DFT results

r²SCAN predicts that Pd6Si (No. 15) (spin-restricted) has a cell volume per atom of 15 A^3/atom. RPBE gives the (001) surface of Ag3Bi8S13 (C2/m) (remark: relaxed again to an a axis 7% longer than its try's) a RPBE-calculated adsorption energy E_ads for CO of -0.27 eV. r²SCAN gives the (111) surface of NbSi (Cmcm) a non-dissociative NH3 adsorption energy with the r2SCAN functional of -0.82 eV. r²SCAN gives ilmenite NaSbO3 (spin-restricted) a formation energy of -1.8 eV/atom.